First-principles data

Ta₆FeAlGa (P-6, hexagonal) by PBEsol+DMFT → maximum dynamically screened moment of a d shell in the paramagnetic state 0.106 μ_B, largest instantaneous d-shell magnetic moment 1.726 μ_B, effective mass enhancement 1.048
RhIn3 (P42/mnm), at 6 GPa by r2SCAN meta-GGA → DOS within ~0.4 eV of EF 0.253 states/eV per atom
Rb₂CdPbTe₄ (P4/nbm, tetragonal) by r2SCAN meta-GGA → energy per atom referenced to the I-42m atomic arrangement 3.968 meV atom⁻¹
Fe3Pt12Al (P4/mmm) by HSE06 hybrid DFT (remark: doubtful) → volume 14.7 Å³ per atom
C₂₄H₂₀O₄ (P2₁/c, monoclinic) by optB88-vdW → calculated band gap 0.42 eV
Sr₄Pd₈Bi₃Sb (Fmm2, orthorhombic), +3% equibiaxial strain in (010) by PET-OMAD-S (machine-learned potential) → volume 24.4 Å³ per atom
Nb₃Sn₂ (P4/mbm, tetragonal) by TASK → DOS within ~0.2 eV of EF 0.635 states/eV per atom
C₂₀H₈Cl₄N₂ (P2₁/c, monoclinic), at 2 GPa by HSE06+D3(BJ) → calculated lowest direct bandgap 0.867 eV
RuPt₂Ni₂Si₅ (P4mm, tetragonal) by PET-OMat-S (machine-learned potential) → stiffness matrix element C44 8.31 GPa, Poisson's ratio (Hill) 0.466, longitudinal sound velocity vl (polycrystalline) 4.571 km s⁻¹, transverse elastic wave velocity in the polycrystal 1.157 km s⁻¹, Debye temperature ΘD from the average sound velocity 167.6 K
TaP (tantalum phosphide) (I4₁md, tetragonal), +1.5% equibiaxial strain in (100) by DFT-LDA → volume 15.4 Å³ per atom
CdF2 (Pnma), +3% biaxial strain in the (010) plane by GLLB-SC (remark: doubtful) → hole effective mass mh* harmonically averaged over directions 3.760 m₀
C₈H₆F₄ (P-1, triclinic) by HSE06+D3(BJ) → calculated band gap 4.62 eV